{"formula": "InMoSbO6", "sg": "P42nm", "xc": "r²SCAN", "electron density of states mass [m_e]": 5.0, "effective density of conduction states at 300 K [per cm³]": 2.8e+20, "distance to the next conduction band of its spin [eV]": 0.00, "hole mass [m_e]": 9.2, "hole density of states mass [m_e]": 9.5, "effective density of valence states at 300 K [per cm³]": 7.3e+20}
{"formula": "In4GeS4", "sg": "Pa-3, #205", "xc": "r²SCAN", "electron density of states mass [m_e]": 0.17, "effective density of conduction states at 300 K [per cm³]": 1.7e+18, "distance to the next conduction band [eV]": 0.97, "hole mass [m_e]": 1.3, "hole density of states mass [m_e]": 2.7, "effective density of valence states at 300 K [per cm³]": 1.1e+20}
{"formula": "MnUO4", "sg": "Imma, #74", "xc": "r²SCAN+U", "electron density of states mass [m_e]": 7.3, "effective density of conduction states at 300 K [per cm³]": 5e+20, "distance to the next conduction band of its spin [eV]": 0.00, "distance to the conduction bottom of the other spin [eV]": 0.11, "hole mass [m_e]": 1.4, "hole density of states mass [m_e]": 1.8}
{"formula": "Rb2KNaBr4", "sg": "P2/m, #10", "xc": "r²SCAN+rVV10", "electron density of states mass [m_e]": 0.37, "effective density of conduction states at 300 K [per cm³]": 5.7e+18, "distance to the next conduction band [eV]": 1.22, "hole mass [m_e]": 3.2, "hole density of states mass [m_e]": 5.0, "effective density of valence states at 300 K [per cm³]": 2.8e+20}
{"formula": "Li2Ag4P6O18·2H2O", "sg": "P-1, #2", "xc": "r²SCAN", "electron density of states mass [m_e]": 0.59, "effective density of conduction states at 300 K [per cm³]": 1.1e+19, "distance to the next conduction band [eV]": 1.78, "hole mass [m_e]": 14, "hole density of states mass [m_e]": 11, "effective density of valence states at 300 K [per cm³]": 9.4e+20}
{"formula": "K4CrPu3S8", "sg": "R-3m", "xc": "r²SCAN+rVV10", "electron density of states mass [m_e]": 2.0, "effective density of conduction states at 300 K [per cm³]": 7e+19, "distance to the next conduction band of its spin [eV]": 0.23, "distance to the conduction bottom of the other spin [eV]": 1.05, "hole density of states mass [m_e]": 16, "effective density of valence states at 300 K [per cm³]": 1.6e+21}
{"formula": "Cu2MnZr8(PO4)12", "sg": "P-1, #2", "xc": "r²SCAN+U", "electron density of states mass [m_e]": 4.8, "effective density of conduction states at 300 K [per cm³]": 2.6e+20, "distance to the next conduction band of its spin [eV]": 0.22, "distance to the conduction bottom of the other spin [eV]": 0.30, "hole density of states mass [m_e]": 19, "effective density of valence states at 300 K [per cm³]": 2e+21}
{"formula": "C9H6FeO8", "sg": "P-1", "xc": "r²SCAN+rVV10", "electron density of states mass [m_e]": 14, "effective density of conduction states at 300 K [per cm³]": 1.3e+21, "distance to the next conduction band [eV]": 0.02, "hole mass [m_e]": 15, "hole density of states mass [m_e]": 12, "effective density of valence states at 300 K [per cm³]": 1.1e+21}
{"formula": "Cs2TeO4", "sg": "Pnma, #62", "xc": "r²SCAN", "electron density of states mass [m_e]": 0.61, "effective density of conduction states at 300 K [per cm³]": 1.2e+19, "distance to the next conduction band [eV]": 0.50, "hole mass [m_e]": 16, "hole density of states mass [m_e]": 11, "effective density of valence states at 300 K [per cm³]": 9.6e+20}
{"formula": "LiBi(CO3)2", "sg": "R-3, #148", "xc": "r²SCAN", "electron density of states mass [m_e]": 4.3, "effective density of conduction states at 300 K [per cm³]": 2.3e+20, "distance to the next conduction band [eV]": 0.66, "hole mass [m_e]": 3.2, "hole density of states mass [m_e]": 15, "effective density of valence states at 300 K [per cm³]": 1.5e+21}
{"formula": "LiPuOSe", "sg": "P4/nmm, #129", "xc": "r²SCAN", "electron density of states mass [m_e]": 3.5, "effective density of conduction states at 300 K [per cm³]": 1.7e+20, "distance to the next conduction band of its spin [eV]": 0.00, "distance to the conduction bottom of the other spin [eV]": 1.30, "hole mass [m_e]": 9.0, "hole density of states mass [m_e]": 7.9}
{"formula": "RbKMnS3", "sg": "P-1, #2", "xc": "r²SCAN+rVV10", "electron density of states mass [m_e]": 2.8, "effective density of conduction states at 300 K [per cm³]": 1.2e+20, "distance to the next conduction band of its spin [eV]": 0.07, "hole mass [m_e]": 8.6, "hole density of states mass [m_e]": 7.9, "effective density of valence states at 300 K [per cm³]": 5.6e+20}
{"formula": "Na2VAs2", "sg": "Ibam, #72", "xc": "r²SCAN", "electron density of states mass [m_e]": 1.4, "effective density of conduction states at 300 K [per cm³]": 4.4e+19, "distance to the next conduction band of its spin [eV]": 0.62, "hole mass [m_e]": 0.42, "hole density of states mass [m_e]": 3.5, "effective density of valence states at 300 K [per cm³]": 1.7e+20}
{"formula": "K3AgSn3Se8", "sg": "P4/nbm, #125", "xc": "r²SCAN+rVV10", "electron density of states mass [m_e]": 0.70, "effective density of conduction states at 300 K [per cm³]": 1.5e+19, "distance to the next conduction band [eV]": 0.00, "hole mass [m_e]": 2.9, "hole density of states mass [m_e]": 5.6, "effective density of valence states at 300 K [per cm³]": 3.4e+20}
{"formula": "PbPdUO6", "sg": "P-31c", "xc": "r²SCAN", "electron density of states mass [m_e]": 5.1, "effective density of conduction states at 300 K [per cm³]": 2.9e+20, "distance to the next conduction band [eV]": 0.00, "hole mass [m_e]": 1.3, "hole density of states mass [m_e]": 2.1, "effective density of valence states at 300 K [per cm³]": 7.7e+19}
{"formula": "K4ZnPu3O12", "sg": "Im-3m", "xc": "r²SCAN", "electron density of states mass [m_e]": 8.3, "effective density of conduction states at 300 K [per cm³]": 6e+20, "distance to the next conduction band of its spin [eV]": 0.00, "distance to the conduction bottom of the other spin [eV]": 1.07, "hole mass [m_e]": 1.3, "hole density of states mass [m_e]": 1.1}
{"formula": "Fe2P5O15", "sg": "Pc, #7", "xc": "r²SCAN+U", "electron density of states mass [m_e]": 10, "effective density of conduction states at 300 K [per cm³]": 8.4e+20, "distance to the next conduction band of its spin [eV]": 0.00, "distance to the conduction bottom of the other spin [eV]": 3.15, "hole density of states mass [m_e]": 23, "effective density of valence states at 300 K [per cm³]": 2.8e+21}
{"formula": "GSO (Gd2SiO5)", "xc": "r²SCAN", "electron density of states mass [m_e]": 21, "effective density of conduction states at 300 K [per cm³]": 2.3e+21, "distance to the next conduction band of its spin [eV]": 0.00, "hole mass [m_e]": 7.0, "hole density of states mass [m_e]": 7.2, "effective density of valence states at 300 K [per cm³]": 4.8e+20}
{"formula": "K3MnCl7", "sg": "P4/mbm, #127", "xc": "r²SCAN+U+rVV10", "electron density of states mass [m_e]": 18, "effective density of conduction states at 300 K [per cm³]": 1.9e+21, "distance to the next conduction band of its spin [eV]": 0.00, "hole mass [m_e]": 6.8, "hole density of states mass [m_e]": 16, "effective density of valence states at 300 K [per cm³]": 1.6e+21}
{"formula": "Rb2Pu(PO4)2", "sg": "P-3", "xc": "r²SCAN", "electron density of states mass [m_e]": 24, "effective density of conduction states at 300 K [per cm³]": 2.9e+21, "distance to the next conduction band of its spin [eV]": 0.36, "distance to the conduction bottom of the other spin [eV]": 0.99, "hole mass [m_e]": 23, "hole density of states mass [m_e]": 12}
{"formula": "Ti2I3Br3", "sg": "P-62m", "xc": "r²SCAN+U+rVV10", "electron density of states mass [m_e]": 9.1, "effective density of conduction states at 300 K [per cm³]": 6.9e+20, "distance to the next conduction band of its spin [eV]": 0.00, "hole mass [m_e]": 2.8, "hole density of states mass [m_e]": 5.8, "effective density of valence states at 300 K [per cm³]": 3.5e+20}
{"formula": "RbBaPS4", "sg": "Pnma, #62", "xc": "r²SCAN+rVV10", "electron density of states mass [m_e]": 0.71, "effective density of conduction states at 300 K [per cm³]": 1.5e+19, "distance to the next conduction band [eV]": 0.29, "hole mass [m_e]": 1.3, "hole density of states mass [m_e]": 2.7, "effective density of valence states at 300 K [per cm³]": 1.1e+20}
{"formula": "C12H9BrN2O2S", "sg": "P-1", "xc": "r²SCAN+rVV10", "electron density of states mass [m_e]": 8.2, "effective density of conduction states at 300 K [per cm³]": 5.9e+20, "distance to the next conduction band [eV]": 0.03, "hole mass [m_e]": 3.3, "hole density of states mass [m_e]": 3.7, "effective density of valence states at 300 K [per cm³]": 1.8e+20}
{"formula": "Y3NCl6", "sg": "P-1, #2", "xc": "r²SCAN", "electron density of states mass [m_e]": 4.5, "effective density of conduction states at 300 K [per cm³]": 2.4e+20, "distance to the next conduction band [eV]": 0.02, "hole mass [m_e]": 6.0, "hole density of states mass [m_e]": 6.5, "effective density of valence states at 300 K [per cm³]": 4.2e+20}
{"formula": "RbMg(CO3)F", "sg": "P-62m, #189", "xc": "r²SCAN", "electron density of states mass [m_e]": 0.56, "effective density of conduction states at 300 K [per cm³]": 1.1e+19, "distance to the next conduction band [eV]": 0.75, "hole mass [m_e]": 3.4, "hole density of states mass [m_e]": 6.3, "effective density of valence states at 300 K [per cm³]": 4e+20}
{"formula": "Ag3PuBr7", "sg": "Cm, #8", "xc": "r²SCAN+rVV10", "electron density of states mass [m_e]": 12, "effective density of conduction states at 300 K [per cm³]": 1.1e+21, "distance to the next conduction band of its spin [eV]": 0.14, "hole mass [m_e]": 3.1, "hole density of states mass [m_e]": 5.5, "effective density of valence states at 300 K [per cm³]": 3.3e+20}
{"formula": "Na2Ag2NpS4", "sg": "C2/m, #12", "xc": "r²SCAN", "electron density of states mass [m_e]": 6.9, "effective density of conduction states at 300 K [per cm³]": 4.6e+20, "distance to the next conduction band of its spin [eV]": 0.00, "hole mass [m_e]": 1.4, "hole density of states mass [m_e]": 1.8, "effective density of valence states at 300 K [per cm³]": 6.1e+19}
{"formula": "RbSrIrCl6", "sg": "P312, #149", "xc": "r²SCAN+rVV10", "electron density of states mass [m_e]": 8.0, "effective density of conduction states at 300 K [per cm³]": 5.7e+20, "distance to the next conduction band [eV]": 0.04, "hole mass [m_e]": 7.1, "hole density of states mass [m_e]": 12, "effective density of valence states at 300 K [per cm³]": 1e+21}
{"formula": "InGaSeS", "sg": "P-3m1", "xc": "r²SCAN+rVV10", "electron density of states mass [m_e]": 0.16, "effective density of conduction states at 300 K [per cm³]": 1.6e+18, "distance to the next conduction band [eV]": 0.68, "hole mass [m_e]": 0.41, "hole density of states mass [m_e]": 0.84, "effective density of valence states at 300 K [per cm³]": 1.9e+19}
{"formula": "Sr4GeP4", "sg": "P4_2/nmc, #137", "xc": "r²SCAN+rVV10", "electron density of states mass [m_e]": 0.91, "effective density of conduction states at 300 K [per cm³]": 2.2e+19, "distance to the next conduction band [eV]": 0.49, "hole mass [m_e]": 1.1, "hole density of states mass [m_e]": 2.3, "effective density of valence states at 300 K [per cm³]": 8.5e+19}
{"formula": "Fr2MgTe2", "sg": "Ibam, #72", "xc": "r²SCAN+rVV10", "electron density of states mass [m_e]": 0.22, "effective density of conduction states at 300 K [per cm³]": 2.6e+18, "distance to the next conduction band [eV]": 1.04, "hole mass [m_e]": 1.4, "hole density of states mass [m_e]": 1.3, "effective density of valence states at 300 K [per cm³]": 3.7e+19}
{"formula": "In2GaF5", "sg": "I4mm, #107", "xc": "r²SCAN+rVV10", "electron density of states mass [m_e]": 1.2, "effective density of conduction states at 300 K [per cm³]": 3.2e+19, "distance to the next conduction band [eV]": 1.21, "hole mass [m_e]": 1.5, "hole density of states mass [m_e]": 1.5, "effective density of valence states at 300 K [per cm³]": 4.5e+19}